Calculated properties

- ScPt in Cmcm: r²SCAN lightness in the CIE L*a*b* color space 80, redness (a*) -2, CIELAB b* 14, C* (CIELAB color) 14
- C15H10BrFO3S in P-1: r2SCAN+rVV10 CBM effective mass 6.90 m0
- C12H8F3N3O in P-1: r2SCAN+rVV10 formation energy per atom -0.3 eV atom⁻¹
- Ho2Ni2In in P4/mbm: r²SCAN average Bader volume of Ho 16.4 Å^3, average Bader volume of Ni 18.9 Å^3, average Bader volume of In 25.9 Å^3
- Ra2Ge in Pnma: r²SCAN Fermi-level density of states 0.007 per eV per atom
- ScAgGa4 in Immm: r²SCAN reflectance at a wavelength of 450 nm 65 %, reflectance at a wavelength of 550 nm 66 %, reflectance at a wavelength of 633 nm 64 %, reflectance at a wavelength of 650 nm 65 %
- MgIn4GeSe8 in R3m: r2SCAN+rVV10 In 5s projected DOS at the Fermi level (states/eV per In atom) 0.008, In 5p projected DOS at the Fermi level (states/eV per In atom) 0.007, Ge 4s projected DOS at the Fermi level (states/eV per Ge atom) 0.26, Ge 4p projected DOS at the Fermi level (states/eV per Ge atom) 0.006, Se 4p projected DOS at the Fermi level (states/eV per Se atom) 0.088
- Fe13Zn3 in Amm2: r²SCAN mean atoms-in-molecules (AIM) charge on Fe 0.03 e, mean atoms-in-molecules (AIM) charge on Zn -0.12 e